DFT results

At the PBEsol level, the neutral B vacancy (site 1 of 2) in InAl₃B₂P₆ [P3m1, trigonal] (36-atom cell) (remark: doubtful: the moment doesn't fit the electron count, so bands are partly filled on this k-mesh) shows a total spin magnetic moment of the cell of 0.622 μB and a max. atomic spin moment ms of 0.128 μB.

According to SOGGA, a Sb-on-S substitution (next to 1 Cu and 1 S) in cesium copper sulfide (CsCuS₄) [P2₁2₁2₁, orthorhombic] (1 in 32) has a total spin magnetic moment of the cell of 1.001 μB and a max. atomic spin moment ms of 0.230 μB.

At the PBEsol level, the neutral O vacancy (site 2 of 4) in strontium calcium uranium oxide (SrCaU₂O₈) [P2/m, monoclinic] (24-atom cell) shows a total spin magnetic moment of the cell of 2 μB.

According to r2SCAN+D4, Te substituting for Sb in Ba4SbBiO [I4mm] (1 in 5) (remark: doubtful) has a total spin magnetic moment of the cell of 0.000 μB and a max. atomic spin moment ms of 0.000 μB.

At the r2SCAN level, a Sr-on-Rb substitution in Cs₂RbK₂CuSb₂ [R-3m, rhombohedral] (1 in 4) shows a total spin magnetic moment of the cell of 0.998 μB and a max. atomic spin moment ms of 0.065 μB.

At the r2SCAN+rVV10 level, W substituting for Mg in Mg2Si [Fm-3m] (1 in 32) (remark: doubtful: the moment doesn't fit the electron count, so bands are partly filled on this k-mesh) shows a total spin magnetic moment of the cell of 3.778 μB and a max. atomic spin moment ms of 1.609 μB.

At the AM05 level, a Pd-on-Al substitution in silver aluminate [P6₃/mmc, hexagonal] (1 in 8) (remark: doubtful) shows a total spin magnetic moment of the cell of 0.132 μB and a max. atomic spin moment ms of 0.068 μB.

According to LDA, the neutral W vacancy (site 3 of 4) in W₂SSe₃ [Pmm2, orthorhombic] (24-atom cell) has a total spin magnetic moment of the cell of 0.003 μB and a max. atomic spin moment ms of 0.000 μB.

At the r2SCAN level, a N-on-O substitution (site 1 of 3) in silica [I4₁/amd, tetragonal] (3.12% N) shows a total spin magnetic moment of the cell of 1 μB and a max. atomic spin moment ms of 0.606 μB.

According to LDA, a Sn-on-Ga substitution (site 2 of 2) in MnGa₂S₂Se₂ [P1, triclinic] (1 in 10) has a total spin magnetic moment of the cell of 24 μB and a max. atomic spin moment ms of 4.355 μB.

At the optB88-vdW level, a Bi-on-Ti substitution (site 2 of 2) in HfTi₂SiO₈ [Cmm2, orthorhombic] (1 in 4) (remark: doubtful) shows a total spin magnetic moment of the cell of 0.281 μB and a max. atomic spin moment ms of 0.050 μB.

According to PBEsol, Ir substituting for Nb (site 1 of 2) in BiNbO4 [P-1] (1 in 4) (remark: doubtful: the moment doesn't fit the electron count, so bands are partly filled on this k-mesh) has a total spin magnetic moment of the cell of 1.38 μB and a max. atomic spin moment ms of 0.539 μB.

At the r2SCAN level, a Pt-on-Mg substitution (site 2 of 2) in magnesium orthosilicate [P-3m1, trigonal] (25% Pt) shows a total spin magnetic moment of the cell of 2 μB and a max. atomic spin moment ms of 1.312 μB.

According to mBEEF, the neutral Si vacancy (6-fold site) in iron silicide (Fe₂Si₃) [P-3m1, trigonal] (30-atom cell) (remark: doubtful) has a total spin magnetic moment of the cell of 6.145 μB.

At the r2SCAN level, Co substituting for Ru in Ca2LaRuO6 [R-3] (1 in 4) (remark: doubtful: the moment doesn't fit the electron count, so bands are partly filled on this k-mesh) shows a total spin magnetic moment of the cell of 10.58 μB and a max. atomic spin moment ms of 2.059 μB.

According to r2SCAN+rVV10, an Ir-on-Ni substitution in wolframite-type nickel molybdate [P2/c, monoclinic] (1 in 4) (remark: not the ground state) has a total spin magnetic moment of the cell of 5 μB and a max. atomic spin moment ms of 1.610 μB.